| compound | space group | method | remark | mixing energy relative to OsGe and OsSi in the P213 structure [meV per atom] |
|---|---|---|---|---|
| Os2SiGe | P21 | WC | doubtful: it includes the strain energy of another functional's geometry | 11.74 |